compound & space group & method & onset of direct absorption at 1 per μm [eV] & calculated onset above band gap [eV] & onset of direct absorption at 10 per μm [eV] & direct absorption at 589 nm [per μm] & efficiency of an ideal solar cell 0.5 μm thick by direct absorption [%] \\
\hline
rhombohedral RbInICl & No. 160 & r2SCAN+rVV10 shifted to the HSE06 gap & 3.47 & 0.11 & 4.03 & 0.00 & 1.3 \\